DFT results

At the r²SCAN level, BaPtRuO6 (P312) (remark: metallic, and in good metals electrons carry most of the heat) shows a ratio of bulk modulus to shear modulus of 2.98, a speed of sound (longitudinal) of 4.67 km/s, a shear sound velocity of 2.25 km/s, an average speed of sound of 2.53 km/s, a T_Debye of 304 K and a minimum lattice contribution to the thermal conductivity of 0.84 W/(m·K).
At the r²SCAN+rVV10 level, Ag2ZnSnTe4 (I-4) shows a ratio of bulk modulus to shear modulus of 3.04, a speed of sound (longitudinal) of 3.35 km/s, a shear sound velocity of 1.60 km/s, an average speed of sound of 1.80 km/s, a T_Debye of 169 K and a minimum lattice contribution to the thermal conductivity of 0.36 W/(m·K).
According to r²SCAN+U, Sr2FeF7 (P21/c) has a ratio of bulk modulus to shear modulus of 2.18, a speed of sound (longitudinal) of 5.31 km/s, a shear sound velocity of 2.83 km/s, an average speed of sound of 3.16 km/s, a T_Debye of 398 K and a minimum lattice contribution to the thermal conductivity of 1.1 W/(m·K).
According to r²SCAN, Mg6NiIn2 (P-62m) (remark: metallic, and in good metals electrons carry most of the heat) has a ratio of bulk modulus to shear modulus of 2.00, a speed of sound (longitudinal) of 4.60 km/s, a shear sound velocity of 2.52 km/s, an average speed of sound of 2.81 km/s, a T_Debye of 305 K and a minimum lattice contribution to the thermal conductivity of 0.71 W/(m·K).
At the r²SCAN level, MgAg4Ga (P4/mmm) (remark: metallic, and in good metals electrons carry most of the heat) shows a ratio of bulk modulus to shear modulus of 5.21, a speed of sound (longitudinal) of 3.57 km/s, a shear sound velocity of 1.40 km/s, an average speed of sound of 1.58 km/s, a T_Debye of 182 K and a minimum lattice contribution to the thermal conductivity of 0.53 W/(m·K).
According to r²SCAN, YPdAg2 (I4/mmm) (remark: metallic, and in good metals electrons carry most of the heat) has a ratio of bulk modulus to shear modulus of 3.58, a speed of sound (longitudinal) of 3.92 km/s, a shear sound velocity of 1.77 km/s, an average speed of sound of 1.99 km/s, a T_Debye of 223 K and a minimum lattice contribution to the thermal conductivity of 0.59 W/(m·K).
At the r²SCAN level, SrCoNiAs2 (I-4m2) (remark: metallic, and in good metals electrons carry most of the heat) shows a ratio of bulk modulus to shear modulus of 1.80, a speed of sound (longitudinal) of 4.45 km/s, a shear sound velocity of 2.51 km/s, an average speed of sound of 2.80 km/s, a T_Debye of 316 K and a minimum lattice contribution to the thermal conductivity of 0.76 W/(m·K).
At the r²SCAN level, Pb2RhF7 (P21/c) shows a ratio of bulk modulus to shear modulus of 3.07, a speed of sound (longitudinal) of 3.36 km/s, a shear sound velocity of 1.60 km/s, an average speed of sound of 1.80 km/s, a T_Debye of 220 K and a minimum lattice contribution to the thermal conductivity of 0.61 W/(m·K).